Calculated properties

4H-SiC in P63mc, vanadium (V, which isn't a vacancy) on Si's site next to interstitial F, 4H polytype, charge -1, spin 1/2, on the hexagonal site of Si, about Cs symmetry, nucleus: C with 3 Si at 1.83 to 1.90 Å and 1 V at 2.03 Å, 2.03 Å from the atom with the most spin, mean of 3 alike
functional: DD-PBE0 on HSE06 geometries
remark: a mean over unlike nuclei or directions
isotropic ¹³C hyperfine coupling a: -16.7 MHz
axial ¹³C hyperfine coupling b (A∥ = a + 2b): -1.20 MHz
net spin on the atom (in its Voronoi cell): -0.022 electrons

diamond (carbon), Ir_C, charge 0, spin 1/2, about C3v symmetry, nucleus: C with 3 C at 1.50 Å and 1 Ir at 1.84 Å, 1.84 Å from the atom with the most spin
functional: HSE06 hybrid DFT
isotropic ¹³C hyperfine coupling a: 48.0 MHz
axial ¹³C hyperfine coupling b (A∥ = a + 2b): 34.0 MHz
net spin on the atom (in its Voronoi cell): 0.267 electrons
net s spin on the atom (in its PAW sphere): 0.012 electrons
net p spin on the atom (in its PAW sphere): 0.174 electrons